First-principles data

monoclinic LaBiH2I4 (C2/m, No. 12) was studied in rVV10, where its electron band mass equals 0.51 m₀.
monoclinic C7H4Cl2O (P21, No. 4) (biaxially strained by +1.5% in the (001) plane) was studied in HSE06+D3, where its electron band mass equals 3.64 m₀.
Within rVV10, monoclinic C8H2I4O4 (C2/m, No. 12) (at 4.5 GPa) is found to have an electron band mass of 1.02 m₀.
monoclinic HfH2S2 (C2/m, No. 12) (same cell size and shape as HfH2Se2) was studied in rev-vdW-DF2 (remark: doubtful), where its electron band mass equals 0.71 m₀.
Within DFT-r2SCAN, tetragonal ZnY2GeN4 (I-42m, No. 121) is found to have an electron band mass of 0.24 m₀.
Within DFT-r2SCAN, monoclinic Ba2La2O5 (P21/c, No. 14) (biaxially strained by +0.75% in the (001) plane) (remark: doubtful) is found to have an electron band mass of 1.93 m₀.
orthorhombic BAl6P2As5 (Imm2, No. 44) was studied in DFT-r2SCAN, where its electron band mass equals 0.35 m₀.
monoclinic GaNbO4 (C2/m, No. 12) was studied in DFT-r2SCAN, where its electron band mass equals 1.77 m₀.
Cs2TiCl4IBr (I4mm) was studied in BEEF-vdW (remark: doubtful), where its electron band mass equals 2.81 m₀.
Within mBEEF, trigonal NaLi2AcBi2 (P-3m1, No. 164) is found to have an electron band mass of 0.37 m₀.
Within DFT-PBEsol, tetragonal CsAgBr2 (P4/nmm, No. 129) is found to have an electron band mass of 0.26 m₀.
Within r2SCAN+D3(BJ), trigonal ordered In0.5Al0.5P0.5As0.5 (P3m1, No. 156) (+3% uniaxial deformation along [1-100]) (remark: doubtful) is found to have an electron band mass of 0.18 m₀.
monoclinic Al8C2S7O (Cm, No. 8) (biaxially strained by -0.75% in the (010) plane) was studied in DFT-r2SCAN, where its electron band mass equals 0.34 m₀.
A 2D slab of InSiTe3 was studied in DFT-HSE06, where its electron band mass equals 0.34 m₀.
Within DFT-r2SCAN, Ba4HfSn2RuO12 (R-3m) (remark: doubtful) is found to have an electron band mass of 4.56 m₀.
Within DFT-r2SCAN, BaPbHf2O6 (Pmm2) is found to have an electron band mass of 0.90 m₀.
Within r2SCAN+D3(BJ), C6H6Se4 (P21) (at 1.5 GPa) is found to have an electron band mass of 2.21 m₀.
orthorhombic Y5N3O3 (Pmm2, No. 25) was studied in DFT-PBEsol, where its electron band mass equals 0.47 m₀.
Within DFT-r2SCAN, ThSeF2 (Pmmn) (on the lattice of ThSF2) (remark: doubtful) is found to have an electron band mass of 2.03 m₀.
monoclinic Si2HCl5 (P21/c, No. 14) was studied in HLE16 (remark: doubtful), where its electron band mass equals 8.56 m₀.
triclinic N2S7 (P-1, No. 2) was studied in r2SCAN+D3(BJ), where its electron band mass equals 1.69 m₀.
Within DFT-HSE06, trigonal ordered Mg0.5Cd0.25Zn0.25S (P3m1, No. 156) (biaxially strained by -1.2% in the (0001) plane) is found to have an electron band mass of 0.24 m₀.
SnSi4O9 (C2) (at 4.5 GPa) was studied in DFT-r2SCAN (remark: doubtful), where its electron band mass equals 1.40 m₀.
rhombohedral Pb3Sn2S3Te2 (R3m, No. 160) was studied in DFT-r2SCAN, where its electron band mass equals 0.14 m₀.
monoclinic C10H10Br4N2Pt (C2/m, No. 12) (strained +3% in shear between [001] and [010]) was studied in rVV10, where its electron band mass equals 2.80 m₀.
Within DFT-HSE06, tetragonal LuBiO4 (I41/a, No. 88) is found to have an electron band mass of 0.33 m₀.
Within DFT-r2SCAN, tetragonal Yb4Bi2O (I4/mmm, No. 139) is found to have an electron band mass of 0.16 m₀.
HfZrSi2O8 (Pm) was studied in DFT-PBEsol (remark: doubtful), where its electron band mass equals 1.71 m₀.
Within DFT-PBEsol, orthorhombic FeSi2 (Cmce, No. 64) (at 2 GPa) (remark: doubtful: two programs disagree under PBEsol) is found to have an electron band mass of 5.17 m₀.
Within DFT-r2SCAN, HgMg4Se2Te3 (R3m) (+1.6% uniaxial strain along [11-20]) is found to have an electron band mass of 0.15 m₀.
beta-cristobalite SiO2 (Fd-3m, No. 227) was studied in DFT-PBEsol, where its electron band mass equals 0.58 m₀. Measurements on SiO2 (amorphous) find an electron mass of 0.5 m_e (film, tunnelling effective mass, thermally grown thin oxide, Fowler-Nordheim tunnelling).
Within mBEEF, Kr (Fm-3m) (at 2 GPa) is found to have an electron band mass of 0.44 m₀. In the lab, Kr (solid, Fm-3m) at ambient pressure shows an electron mass of 0.5 m_e (from Wannier series of methyl iodide impurity, impurity absorption spectra).